Formula  Space group  System  Method  Remark  Result  expt.
Ga4TeSe2S  P3m1  Zn substituting for Ga (site 3 of 4), 1 in 16  LDA  doubtful: a missing or small moment may come from starting with too little spin, or none  net spin magnetic moment per cell 0.000 Bohr magnetons; max. atomic spin moment ms 0.000 Bohr magnetons  -
lithium hexafluorostannate (101̄0) surface  P3̄1m  17.5 Å thick film  r2SCAN+D3(BJ)  -  ionization potential 9.34 eV  -
dhcp Co  P63/mmc  (0001) surface, 13.9 Å film  AM05  doubtful: it includes the strain energy of another functional's geometry  E_surf 2.79 J m⁻²  Co (Fm-3m): mean surface energy = 1.95 J/m² (solid-vapour, near melting point)
C₂NbTa (112̄0) surface  P6̄m2  5.5 Å thick film  r2SCAN  doubtful: it includes the strain energy of another functional's geometry  E_surf 2.24 J m⁻²  -
AlPt₃  P4/mbm  Sn_Al defect, 25% Sn-doped  PBE  doubtful: the average over energy may be far from the value at the Fermi level itself, and can even change the other way  electronic DOS in a window of about ±0.4 eV centered on the Fermi energy 0.509 states/eV per atom  -
CSi₅ (100) surface  Imm2  5.3 Å thick film  PBEsol  -  average nearest-neighbor distance 2.026 Å; slab thickness between the outermost nuclei 4.266 Å; smallest interatomic separation 1.803 Å  -
InGaAl2O6  R3  -  PBEsol  -  low-frequency dielectric constant 13.0  -
tetragonal germanium(IV) oxide  -  neutral Hᵢ defect, Ge-rich case, periodic cell with 24 atoms  LDA  -  ΔEf 1.72 eV  -